We ran r2SCAN meta-GGA on orthorhombic Ag1 Ca1 In4 (Cmcm) and found that its volume is 24.8 Å³/atom.
We ran r²SCAN+rVV10 on LiBa3Sn3 (C2/m) and found that its bulk modulus K is 30 GPa.